First-principles data

crystal & symmetry & method & result \\
\hline
CrTeI & P3m1 & r²SCAN+rVV10 shifted to the HSE06 gap & n(0) 2.97; ε_inf 8.84; optical constant n at 589 nm 3.58; zero-frequency electronic birefringence Δn(0) 0.311; birefringence at a wavelength of 589 nm 0.829; photon energy at which the direct absorption coefficient reaches 1 μm⁻¹ 1.69 eV \\
GeHF5 & Cc & r²SCAN+rVV10 shifted to the HSE06 gap & n(0) 1.37; ε_inf 1.87; optical constant n at 589 nm 1.37; zero-frequency electronic birefringence Δn(0) 0.022; birefringence at a wavelength of 589 nm 0.022; Abbe number V_d 94 \\
VTaSr4O8 & Cmmm & r²SCAN+U shifted to the HSE06 gap & n(0) 1.99; ε_inf 3.94; optical constant n at 589 nm 2.04; zero-frequency electronic birefringence Δn(0) 0.009; birefringence at a wavelength of 589 nm 0.022; Abbe number V_d 25 \\
C8H8O & P21/c & r²SCAN+rVV10 shifted to the HSE06 gap & n(0) 1.74; ε_inf 3.02; optical constant n at 589 nm 1.78; zero-frequency electronic birefringence Δn(0) 0.293; birefringence at a wavelength of 589 nm 0.335; Abbe number V_d 24 \\
In7Cl9 & Pa-3 & r²SCAN+rVV10 shifted to the HSE06 gap & n(0) 2.27; ε_inf 5.14; optical constant n at 589 nm 2.42; photon energy at which the direct absorption coefficient reaches 1 μm⁻¹ 3.05 eV; calculated onset energy in excess of the band gap E_g 0.34 eV; photon energy at which the direct absorption coefficient reaches 10 μm⁻¹ 3.27 eV \\
InEuF6 & Fm-3m & r²SCAN shifted to the HSE06 gap & n(0) 1.35; ε_inf 1.83; optical constant n at 589 nm 1.36; Abbe number V_d 100; photon energy at which the direct absorption coefficient reaches 1 μm⁻¹ 5.19 eV; calculated onset energy in excess of the band gap E_g 0.12 eV \\
Rb4Th2P6Se18 & P-1 & r²SCAN+rVV10 shifted to the HSE06 gap & n(0) 2.51; ε_inf 6.32; optical constant n at 589 nm 2.75; zero-frequency electronic birefringence Δn(0) 0.151; birefringence at a wavelength of 589 nm 0.236; photon energy at which the direct absorption coefficient reaches 1 μm⁻¹ 2.55 eV \\
Pu2O9P2 & Cmce & r²SCAN shifted to the HSE06 gap & n(0) 1.83; ε_inf 3.34; optical constant n at 589 nm 1.90; zero-frequency electronic birefringence Δn(0) 0.267; birefringence at a wavelength of 589 nm 0.347; Abbe number V_d 12 \\
ScYSe3 & Cmcm & r²SCAN shifted to the HSE06 gap & n(0) 2.89; ε_inf 8.34; optical constant n at 589 nm 3.35; zero-frequency electronic birefringence Δn(0) 0.094; birefringence at a wavelength of 589 nm 0.176; photon energy at which the direct absorption coefficient reaches 1 μm⁻¹ 1.95 eV \\
SnHgCl2 & R-3m & r²SCAN+rVV10 shifted to the HSE06 gap & n(0) 2.24; ε_inf 5.02; optical constant n at 589 nm 2.42; zero-frequency electronic birefringence Δn(0) 0.069; birefringence at a wavelength of 589 nm 0.084; photon energy at which the direct absorption coefficient reaches 1 μm⁻¹ 2.59 eV \\
KRb2As2Cl9 & P321 & r²SCAN+rVV10 shifted to the HSE06 gap & n(0) 2.03; ε_inf 4.14; optical constant n at 589 nm 2.16; zero-frequency electronic birefringence Δn(0) 0.005; birefringence at a wavelength of 589 nm 0.007; Abbe number V_d 10 \\
V2AlTlO8 & C2/m & r²SCAN shifted to the HSE06 gap & n(0) 2.10; ε_inf 4.41; optical constant n at 589 nm 2.17; zero-frequency electronic birefringence Δn(0) 0.125; birefringence at a wavelength of 589 nm 0.129; Abbe number V_d 21 \\
MnBaCl4 & I41/amd & r²SCAN+U+rVV10 shifted to the HSE06 gap & n(0) 1.65; ε_inf 2.71; optical constant n at 589 nm 1.67; zero-frequency electronic birefringence Δn(0) 0.033; birefringence at a wavelength of 589 nm 0.035; Abbe number V_d 42 \\
KZnPuS3 & Cmcm & r²SCAN+rVV10 shifted to the HSE06 gap & n(0) 2.17; ε_inf 4.70; optical constant n at 589 nm 2.28; zero-frequency electronic birefringence Δn(0) 0.208; birefringence at a wavelength of 589 nm 0.305; photon energy at which the direct absorption coefficient reaches 1 μm⁻¹ 2.79 eV \\
HgCu2SiS4 & I-42m & r²SCAN shifted to the HSE06 gap & n(0) 2.70; ε_inf 7.30; optical constant n at 589 nm 3.00; zero-frequency electronic birefringence Δn(0) 0.073; birefringence at a wavelength of 589 nm 0.224; photon energy at which the direct absorption coefficient reaches 1 μm⁻¹ 1.59 eV \\
thallium hafnium chloride & Fm-3m & r²SCAN+rVV10 shifted to the HSE06 gap & n(0) 1.98; ε_inf 3.93; optical constant n at 589 nm 2.03; Abbe number V_d 28; photon energy at which the direct absorption coefficient reaches 1 μm⁻¹ 5.38 eV; calculated onset energy in excess of the band gap E_g 0.36 eV \\
C2H4AgN3S2 & P21/c & r²SCAN+rVV10 shifted to the HSE06 gap & n(0) 1.98; ε_inf 3.91; optical constant n at 589 nm 2.04; zero-frequency electronic birefringence Δn(0) 0.138; birefringence at a wavelength of 589 nm 0.155; Abbe number V_d 21 \\
ordered Hf0.75Zr0.25O2 & P-1 & r²SCAN shifted to the HSE06 gap & n(0) 2.08; ε_inf 4.32; optical constant n at 589 nm 2.11; zero-frequency electronic birefringence Δn(0) 0.072; birefringence at a wavelength of 589 nm 0.078; Abbe number V_d 46 \\
C10H16Cl4N6Pd & P-1 & r²SCAN+rVV10 shifted to the HSE06 gap & n(0) 1.86; ε_inf 3.45; optical constant n at 589 nm 1.93; zero-frequency electronic birefringence Δn(0) 0.329; birefringence at a wavelength of 589 nm 0.383; photon energy at which the direct absorption coefficient reaches 1 μm⁻¹ 2.56 eV \\
LaSbO4 & I41/a & r²SCAN shifted to the HSE06 gap & n(0) 1.95; ε_inf 3.79; optical constant n at 589 nm 1.98; zero-frequency electronic birefringence Δn(0) 0.022; birefringence at a wavelength of 589 nm 0.022; Abbe number V_d 36 \\
Al2Ba3Se6 & C2/c & r²SCAN+rVV10 shifted to the HSE06 gap & n(0) 2.26; ε_inf 5.12; optical constant n at 589 nm 2.37; zero-frequency electronic birefringence Δn(0) 0.060; birefringence at a wavelength of 589 nm 0.069; Abbe number V_d 16 \\
Cs3RbPo2 & P-4m2 & r²SCAN shifted to the HSE06 gap+SOC & n(0) 2.02; ε_inf 4.07; optical constant n at 589 nm 2.38; zero-frequency electronic birefringence Δn(0) 0.000; birefringence at a wavelength of 589 nm 0.002; photon energy at which the direct absorption coefficient reaches 1 μm⁻¹ 2.03 eV \\
TlHF3 & C2/c & r²SCAN shifted to the HSE06 gap & n(0) 1.74; ε_inf 3.03; optical constant n at 589 nm 1.80; zero-frequency electronic birefringence Δn(0) 0.093; birefringence at a wavelength of 589 nm 0.128; photon energy at which the direct absorption coefficient reaches 1 μm⁻¹ 2.71 eV \\
Y2HfSe5 & Pnma & r²SCAN shifted to the HSE06 gap & n(0) 2.97; ε_inf 8.82; optical constant n at 589 nm 3.34; zero-frequency electronic birefringence Δn(0) 0.054; birefringence at a wavelength of 589 nm 0.080; photon energy at which the direct absorption coefficient reaches 1 μm⁻¹ 2.06 eV \\